compound, symmetry, functional, ρ_calc [g cm⁻³], energy above the convex hull of competing phases [meV atom⁻¹], atomization energy per atom [eV atom⁻¹]
Zn3BeO4, I-42m, r²SCAN, 5.42, 39, 4.38